First-principles data

Task: estimate the vdW-DF2 result for EtCOOH adsorbed on Ru(0001), with a quarter layer of O in hcp hollows (2×2) (coverage 0.99 per nm², intact) (remark: not checked against measurements).
Answer: adsorption energy E_ads (negative = exothermic) -1.05 eV

Task: estimate the LAK on r2SCAN geometries result for an In atom (neighbours O at 2.06, 2.09, 2.30, 2.35 and 2.38 Å; H at 1.92 Å; nearest metal Zn at 3.14 Å; 1.92 Å from the defect) at an O vacancy holding two H (charge +2; as one H on metal and a hydroxyl; the missing O was bonded to 2 In and 1 Zn; nearest metals In at 2.1 Å, In at 2.1 Å, Zn at 2.6 Å, Zn at 3.6 Å and Zn at 3.6 Å) in low-density amorphous structure of InGaZnO4 at 5.53 grams per cubic centimetre (remark: such values missed their lab check, which had only other elements; a learned potential made the glass; the sign means little, as η is near 1).
Answer: ¹¹⁵In quadrupolar coupling constant C_Q 238 MHz and electric field gradient asymmetry parameter 0.99

Q: What does LAK give for delafossite CoPdO2 [R-3m] (r2SCAN structure)?
A: The ballistic conductance per unit area across the (0001) plane is 0.0283 ×10¹⁵ S/m², the ballistic conductance per unit area across the (10-10) plane is 0.384 ×10¹⁵ S/m², the ballistic conductance per unit area across the (11-20) plane is 0.420 ×10¹⁵ S/m² and the ballistic conductance per unit area across the (10-11) plane is 0.380 ×10¹⁵ S/m².

Q: What does r2SCAN + a Boltzmann size-effect model give for epsilon-InAu3 ((010) top surface, current in that plane and perpendicular to [100], single crystal with fully diffuse surfaces, with the a axis shorter than b) (remark: not checked against measurements; its bulk resistivity comes from a calculation that missed its lab check)?
A: The square-wire resistivity at 295 K and 5 nm linewidth is 31.9 μΩ-cm, the square-wire resistivity at 295 K and 10 nm linewidth is 22.8 μΩ-cm and the square-wire resistivity at 295 K and 20 nm linewidth is 17.7 μΩ-cm.

Q: What does ωB97M-V//ωB97X-D3(BJ) give for the gas-phase dissociation InMe(iBu) → InMe + iBu (remark: not checked against measurements)?
A: The bond strength (BDE, 0 K) is 0.98 eV.

Task: estimate the scalar-relativistic r2SCAN result for a neutral Ag atom interacting with a neutral Re atom in vacuum (lowest electronic state found, the interaction energy over the bare nuclei's repulsion) (remark: not checked against measurements).
Answer: screening function at r = 0.9 Å 0.00737 and screening function at r = 1 Å 0.00501

Q: What does CCSD(T)//ωB97X-D3(BJ) give for the gas-phase dissociation IrO2(OH) → IrO(OH) + O (remark: not checked against measurements; some of this molecule's thresholds have a large triples correction)?
A: The bond strength (BDE, 0 K) is 4.52 eV.

Q: What does ωB97M-V//ωB97X-D3(BJ) give for the gas-phase dissociative electron attachment e⁻ + Ni(CO)(N2) → Ni(CO)⁻ + N2 (remark: not checked against measurements)?
A: The thermochemical onset at 0 K is 0.64 eV.

Task: estimate the ωB97M-V/C-PCM//B3LYP-D4 result for hydrolytic cleavage of the Ge–O bond in a Ge(OH)3-OSi(OH)3 cluster representing the oxide of SiGe in water (3 further explicit waters, in pure water, associative path) (remark: this method missed its lab check).
Answer: G(reactant complex) − G(separated reactants) at 25 °C 7.8 kJ mol⁻¹, free energy of intermediate 1 (adduct) at 25 °C with respect to the separated reactants 20.2 kJ mol⁻¹, G_rel of intermediate 2 (adduct, 25 °C, reference: reactants at infinite separation) 56.6 kJ mol⁻¹, ΔG(INT3, adduct) vs. separated reactants at 25 °C 35.4 kJ mol⁻¹ and G_rel of the product complex (25 °C, reference: infinitely separated reactants) 21.4 kJ mol⁻¹

Task: estimate the r2SCAN+rVV10 result for tetragonal-phase Hf0.5Zr0.5O2 with space group P42/nmc (clamped to the polar phase's (101) plane at -3% biaxial strain, in its own lowest orientation, one quasi-random Hf16Zr16O64 cell).
Answer: average AIM (Bader) charge of Hf 2.73 e, average AIM (Bader) charge of Zr 2.69 e and average AIM (Bader) charge of O -1.36 e

Q: What does r²SCAN give for an O atom (neighbours In at 2.07 Å (which has 4 O), In at 2.26 Å (6 O), In at 2.30 Å (5 O), In at 2.33 Å (5 O); 2.94 Å from the defect) at an O vacancy (charge +1; the missing O was bonded to 3 In; nearest metals In at 2.1 Å, In at 2.4 Å, In at 3.2 Å, In at 3.3 Å and Ga at 3.5 Å) in amorphous indium gallium zinc oxide with an atomic ratio of In:Ga:Zn = 3:2:1 (remark: not checked against measurements; a learned potential made the glass; it may ionize in a larger cell; this form is never the stable one in HSE06)?
A: The A_iso(¹⁷O) is -97.0 MHz, the principal ¹⁷O hyperfine coupling constant of smallest magnitude is -94.0 MHz, the principal value of A(¹⁷O) with the second-largest magnitude is -94.0 MHz and the largest-magnitude principal value of the ¹⁷O hyperfine tensor is -102 MHz.

Task: estimate the r2SCAN+rVV10 result for w-AgI with a 180° domain wall on (21-30) (an IDB* with a kink every 2½ cells, whose step moves those kinks, at +3% biaxial strain across the polar axis).
Answer: mean Ag bond length inside a domain 2.846 Å, mean Ag bond length at the domain wall 2.864 Å and avg. Ag bond length, DW migration TS 2.856 Å

Q: What does r2SCAN + transition-state theory with r2SCAN vibrations give for Al_ad on fcc Al(210) (ideal cut) (remark: this method missed its lab check; this ideal face wouldn't be stable in equilibrium)?
A: The decimal logarithm of the defect diffusivity in cm²/s for surface migration across [001] at 300 °C is -8.7.

Task: estimate the rev-vdW-DF2//r2SCAN+rVV10 result for Hf(NMe2)4 adsorbed on a free monolayer of MoS2, with one top S in 16 missing (coverage 0.72 per nm², intact) (remark: not checked against measurements; the gap nearly closes, so it's sensitive to the cell and method).
Answer: adsorption energy E_ads (negative = exothermic) -0.79 eV

Q: What does a collision-limit estimate on CCSD(T)//PBE0-D3(BJ) give for the gas-phase reaction TaEt → Ta + Et (remark: not checked against measurements; spin-orbit coupling is treated only roughly)?
A: The log10 of the upper limit to the high-pressure-limit rate constant (s⁻¹) at 200 °C is -5.3, the log10 of the upper limit to the high-pressure-limit rate constant (s⁻¹) at 300 °C is -1.6 and the log10 of the upper limit to the high-pressure-limit rate constant (s⁻¹) at 400 °C is 1.0.

Task: estimate the transition-state theory on optB88-vdW//r2SCAN+rVV10 result for tetrakis(dimethylamido)hafnium adsorbed on a full inhibitor layer of chlorotrimethylsilane (bound by SiMe3Cl + H* → SiC3H9* + HCl; 2.5 per nm²), less one molecule per cell, on a-HfO2 slab with 6.7 surface OH per nm² (1.19 nm² cell, gas at 10 Pa) (remark: not checked against measurements; one patch of a glass that a learned potential made; with estimated vibrations).
Answer: lg θeq for molecular adsorption at 250 °C, with no reactions considered -2.9